DFT results

Calculations on V_N in wurtzite gallium(III) nitride (space group P6₃mc) (charge 0, spin 1/2, about Cs symmetry, nucleus: Ga with 4 N at 1.94 to 1.95 Å, 5.57 Å from the atom with the most spin, mean of 4 alike) with DD-PBE0 on HSE06 geometries (remark: the sign means little, as η is near 1) yield a ⁶⁹Ga nuclear quadrupole coupling eQV_zz/h of -2.00 MHz.